[MS2] AlAuNb (No. 194): formation energy from the elements = -0.35 eV per atom
[DFT-HSE06] LiNaO₄Se (No. 82): formation energy from the elements = -1.43 eV per atom
[DFT-PBEsol] beta-BLuO₃: formation energy from the elements = -3.14 eV per atom
[SCAN] CsNaTe (No. 187): formation energy from the elements = -1.10 eV per atom
[r2SCAN+rVV10] W2SnSe4STe (Cm): formation energy from the elements = -0.35 eV per atom
[r2SCAN+D3(BJ)] FrLuS₂ (No. 194): formation energy from the elements = -2.13 eV per atom
[SG4] Cu₃Rh₂ (No. 166): formation energy from the elements = 0.05 eV per atom
[PET-OMat-S (machine-learned potential)] CaMg₆Sc (No. 187): formation energy from the elements = -0.03 eV per atom
[r2SCAN+rVV10] AsCdPbSb (No. 9) (remark: doubtful: it includes the strain energy of another functional's geometry): formation energy from the elements = 0.02 eV per atom
[PET-MAD-S 1.6 (machine-learned potential)] F₆Fr₂Hf (No. 164): formation energy from the elements = -3.68 eV per atom
[DFT-PBEsol] AgAlCu₂ (No. 123): formation energy from the elements = -0.10 eV per atom
[rev-vdW-DF2] Mg₂Pd₂Sc (No. 12): formation energy from the elements = -0.62 eV per atom